Calculations on a neutral Au vacancy (site 2 of 3) in tetragonal Sr2Au4AlSn3 [#115] (30-atom supercell) with DFT-PBEsol yield a N(E) within ~0.4 eV of E_F of 0.435 states/eV per atom. With MACE-MPA-0 (machine-learned potential), we obtain for tetragonal AgSn4Se5 [#87] an enthalpy of formation of -0.4 eV per atom. Calculations on a neutral Co vacancy in V2Co2Zn [P4/mbm] (30-atom cell, from the pure elements) with DFT-r2SCAN yield a formation energy of 1.2 eV. With DFT-r2SCAN, we obtain for a substitutional Co impurity at the Ni site in tetragonal Ti2NiB2 [#127] (1 out of 8) a lattice parameter along the a axis of 5.513 Å, a cell parameter along the c axis of 3.399 Å, an average distance from the impurity site to the 4 nearest atoms of 2.204 Å and a relative change in mean atomic volume of -0.139 %.